DFT results

compound, system, theory, remark, result
InF3(01-12), "top In atom (originally bonded to 6 F) carrying 2 CH3CN, 1.17 nm² cell", r²SCAN+rVV10, a state may be metastable, "Bader atomic charge of In 2.20 e; Q_Bader(ligands, total) 0.23 e; outward atomic displacement of In 0.09 Å; minimum In-surface bond length 2.05 Å; number of remaining In–surface bonds 4"
zinc-blende ZnS, indium incorporated on the zinc sublattice (InZn), r²SCAN, -, "Q_Bader(In), q = +1 1.37 e"